Calculated properties

Crystal & Symmetry & Case & Theory & Result \\
\hline
GaYN2 & P-4m2 & - & PBE+D3(BJ) & lowest ω_opt(Γ) (< 0 if imaginary) 160.5 cm-1; relative permittivity ε_r (electronic contribution, averaged over directions) 7.083 \\
AuCuIn4 & I422 & - & PET-OMat-S (machine-learned potential) & lowest ω_opt(Γ) (< 0 if imaginary) 32.56 cm-1 \\
B2NP & P-6m2 & - & PBE+D3(BJ) & lowest ω_opt(Γ) (< 0 if imaginary) -209.8 cm-1 \\
CsCl-type RuSi & - & +1% biaxial strain in the (001) plane & optB88-vdW & lowest ω_opt(Γ) (< 0 if imaginary) 179.8 cm-1 \\